Computed values

| Formula | Space group | Theory | Remark | Theoretical band-gap energy [eV] |
|---|---|---|---|---|
| orthorhombic LiPr2S3H | Immm, orthorhombic | HSE06 hybrid DFT | doubtful | 1.39 |